r2SCAN+rVV10 predicts that the reaction S-S + HF → S-F + H-S of one molecule with one S-S bond in GeS2 (amorphous) (at one 2.02 Å bond picked for a low product and as typical, with the attacked S bonded to 1 S and 1 Ge, and the leaving S to 1 S and 1 Ge at an angle of 105° to the bond, before the molecule comes) (remark: a learned potential made the glass) has a partial charge of the attacked sulfur from Bader analysis of -0.28 e and a Bader effective charge of the departing S atom of -0.29 e.